{"compound": "ilmenite-type ZnSiO3", "space_group": "R-3", "method": "MS2", "theoretical band gap Eg [eV]": 4.2}